First-principles data

## ordered Hf₀.₅Zr₀.₅O₂ (space group Pc, monoclinic), La incorporated on the Zr sublattice paired with an O vacancy defect, at an O site coordinated by 1 Hf and 2 Zr (mean distance 2.11 Å), magnetic moment 1 μB in charge state -2 and 0 μB in charge state -3
HSE06 + one-dimensional multiphonon theory results
remark: one charge is never the lowest (negative U); such values missed their lab check badly, and real capture can be far faster
direct nonradiative multiphonon electron capture cross section at room temperature, initial charge state -2: 4.3e-19 cm²
direct nonradiative multiphonon electron capture cross section at T = 150 K, initial charge state -2: 3.8e-20 cm²
direct nonradiative multiphonon electron capture cross section at T = 450 K, initial charge state -2: 1.3e-18 cm²
electron capture coefficient C_n at room temperature by direct multiphonon capture, initial charge state -2: 3.8e-12 cm³/s
E_σ for electron capture near 300 K, initial charge state q = -2: 0.08 eV

## amorphous multicomponent oxide with In, Ga and Zn cations in a mole ratio of 4:1:1, O atom (bonded to 2 Ga and 1 Zn; 4.00 Å from the defect) at an O vacancy (charge +2; the missing O was bonded to 2 In, 1 Ga and 1 Zn; nearest metals Zn at 2.2 Å, Ga at 2.3 Å, In at 2.5 Å, In at 2.5 Å and Ga at 3.2 Å)
LAK on r2SCAN geometries results
remark: such values missed their lab check; a learned potential made the glass; includes a lasting rearrangement of the glass
nuclear quadrupole coupling constant C_Q of ¹⁷O: 4.62 MHz

## diamond (carbon), substitutional Os, charge -1, spin 1/2, about C3v symmetry, nucleus: Os with 12 C at 1.82 to 2.59 Å, part of the defect and with the most spin
DD-PBE0 on HSE06 geometries results
Voronoi atomic spin population ρ: 0.270 electrons

## bare, unpassivated (101̄0) AlN, Cl atom (bonded to Si, and to Al of the surface; one of 2 alike) of intact adsorbed Si2Cl6, coverage = 1.08/nm2
r2SCAN ΔSCF on r2SCAN+rVV10 geometries results
remark: its lab check passed, but had no case like this; at best metastable, as a reacted form is lower
binding energy E_b of the chlorine 2p3/2 level with respect to the vacuum level of the surface without adsorbates (calibrated to one measured line): 206.26 eV

## dried a-SiO₂ with strained, exposed Si atoms and 1.4 free OH groups per nm², surface Si atom (bonded to 4 O, and to C of the adsorbate; 1.4 Å below the adsorbate-free surface's top heavy atom) beside intact adsorbed MgCp2, coverage = 0.69/nm2
HSE06 ΔSCF on r2SCAN+rVV10 geometries results
remark: its lab check passed, but had no case like this; one small patch, and a learned potential made the glass; the surface is metastable, as it has a lower form; partly dissociated, with a bond stretched by over 18%; at best metastable, as a reacted form is lower
binding energy E_b of the silicon 2p3/2 level with respect to the vacuum level of the surface without adsorbates (calibrated to one measured line): 108.83 eV
Si 2p3/2 BE shift from the substrate signal: -0.02 eV

## clean Ta(110) surface, C atom (in C6H18HfN3; bonded to 3 H and N; C-N 1.44 Å) of the adsorbed product of the step Hf(NMe2)4 → Hf(NMe2)3* + NMe2*, coverage = 0.81/nm2
PBEsol ΔSCF on r2SCAN+rVV10 geometries results
remark: not checked against measurements; the product may have lower forms; the hole is probably overscreened in this small cell; a charge-transfer final state, so the main line may lie higher
core-level C 1s binding-energy shift (relative to C bonded to 3 H and N in gaseous Hf(NMe2)4, a mean over 8 such atoms, after adding the adsorbate-free surface's work function): -0.30 eV

## gaseous Bi(SH), name: (sulfanyl)bismuth
binary-encounter-Bethe (BEB) theory on Hartree-Fock orbitals with an ωB97M-V threshold results
remark: this method missed its lab check
peak electron-impact total ionization cross section (TICS): 9.47 Å²

## interstitial H in amorphous In-Si-Zn-O with an In:Si:Zn atomic ratio of 3:1:2
HSE06 (relaxed in HSE06) results
remark: a learned potential made the glass; not checked against measurements; in r2SCAN it would probably ionise first at some sites
standard deviation over sites of the lowest single-hop migration barrier for H moving between metal atoms, charge state -1: 0.47 eV

## aqueous conversion of [ReO2(C6H6O7)(OH)(H2O)] (distorted octahedral, singlet, ligand bound by 1 alcohol O and 1 carboxyl O, protonated at carboxyl O ×2) to [ReO3(C6H7O7)] (trigonal bipyramidal, singlet, ligand bound by 1 alcohol O and 1 carboxyl O, protonated at carboxyl O ×3), balanced by liquid water; ligand, in any protonation state: citrate
PBE0-D3(BJ)/SMD//B3LYP-D4 with no outer waters results
remark: not checked against measurements
ΔG°(25 °C): -30.3 kJ mol⁻¹

## unpassivated Ge(100) p(2×2) surface with buckled dimers, reaction SiCl3* → SiCl2* + Cl* (further dissociation; following Si2Cl6 → SiCl3* + SiCl3*; the grafted Si is bonded to one Ge of the surface; SiCl3 = trichlorosilyl), 1.28 nm² simulation cell
r2SCAN+rVV10 results
remark: not checked against measurements; the saddle may be that of another motion
reaction barrier: 1.13 eV
reverse barrier: 0.97 eV

## hydroxylated anatase TiO2(001), with 4.7 terminal OH per nm², reaction O-H* + O-TiBr3* → (O)2TiBr2* + HBr (later ligand exchange; following O-H* + TiBr4 → O-TiBr3* + HBr; the grafted Ti is bonded to one O and one OH of the surface), 1.28 nm² cell
HSE06-D3(BJ)//r2SCAN+rVV10 results
remark: not checked against measurements
E_rxn to fully separated products: 0.49 eV
reaction energy ΔE before by-product desorption, products adsorbed: 0.15 eV
desorption energy E_des (gaseous product): 0.34 eV

## Pt interstitial in a-Al₂O₃, energetically preferred site of each cell, arithmetic mean over cells
DD-PBE0 on r2SCAN geometries results
remark: not checked against measurements; a learned potential made the glass
ε(3+/2+) − E_v: 1.49 eV
ε(2+/0) − E_v: 3.57 eV
ε(0/1-) − E_v: 5.82 eV

## an adatom of I on free-standing monolayer 2H-MoSe2
r2SCAN+rVV10 results
remark: not checked against measurements
neutral defect formation energy relative to bulk I: 0.77 eV

## W dopant at the coincidence-site-lattice interface between Cu(111) and two stacked graphene sheets, 0.66 nm² per solute atom, 12:13 coincidence of surface unit cells, 16.1° in-plane rotation, strain in graphene of -1.5% and -1.5%
r2SCAN+rVV10 results
remark: the same calculation in r2SCAN missed its lab check; an idealized interface, with no sites tried inside the graphene
Rice-Wang strengthening energy per solute atom (negative if embrittling) with the solute on the graphene fracture surface: 5.60 eV
solute-induced change in the work of separation per unit area (solute on the graphene fracture surface): 1.36 J m-2

## Al(Me-amd)(C2H5) adsorbed on Al-terminated Ni2Al3(10-11), Me-amd: N,N'-dimethylacetamidinate
optB88-vdW//rev-vdW-DF2 results
remark: the same calculation in rev-vdW-DF2 missed its lab check
ΔE_f [Al(s), CH₄(g), NH₃(g), H₂(g) reference]: 2.14 eV

## silicon vacancy (V_Si) in the vicinity of the Si(111)-SiO₂ interface, 3.8 Å into the Si from interface 2, Si coordination 4
HSE06 hybrid DFT results
remark: one site in one model; a nearby site is lower; a lower state of another sort isn't counted; includes a wider rearrangement of the stack; the defect moves or rebonds away from this site; this method missed its lab check
effective electron correlation energy, U_eff, of the defect in charge state 0: 1.51 eV
effective electron correlation energy, U_eff, of the defect in charge state -1: 0.03 eV